Task: estimate the DD-PBE0 on HSE06 geometries result for Ge$_{La}$–V$_{La}$ in hexagonal lanthanum oxide (charge -1, spin 1/2, about C1 symmetry, nucleus: La with 7 O at 2.28 to 2.88 Å, 2.88 Å from the atom with the most spin) (remark: this charge is never the stable one; the isotropic part lacks core polarization).
Answer: isotropic ¹³⁹La hyperfine coupling a -12.9 MHz and axial ¹³⁹La hyperfine coupling b (A∥ = a + 2b) 0.65 MHz

Task: estimate the DD-PBE0 on HSE06 geometries result for La$_{Hf}$–V$_{O}$ in zircon-type hafnium silicate (charge 0, spin 1/2, about Cs symmetry, nucleus: La with 7 O at 2.30 to 2.46 Å, part of the defect, 3.57 Å from the atom with the most spin) (remark: this charge is never the stable one; the isotropic part lacks core polarization).
Answer: isotropic ¹³⁹La hyperfine coupling a 116 MHz and axial ¹³⁹La hyperfine coupling b (A∥ = a + 2b) 28.8 MHz